First-principles data

tetragonal Mg₆LaZr (P4/mmm); DFT-PBEsol; bulk elastic modulus 45 GPa
hexagonal CaNi₃Al₂ (P6/mmm); PET-OMat-S (machine-learned potential); bulk elastic modulus 106 GPa
orthorhombic SrB₂O₄ (Cccm); SevenNet-l3i5 (machine-learned potential); bulk elastic modulus 88 GPa
tetragonal Ti₄Nb₄Se₃S (I4mm); rVV10; bulk elastic modulus 68 GPa
orthorhombic Ti₂N₂O (Cmc2₁); DFT-HSE06; bulk elastic modulus 112 GPa
TaNb3As4 (C2); DFT-PBEsol; bulk elastic modulus 181 GPa
KRbTl2O2 (Cm); DFT-HSE06; bulk elastic modulus 21 GPa
orthorhombic CuPt₂NiAl₄ (Cmmm); DFT-PBEsol; bulk elastic modulus 171 GPa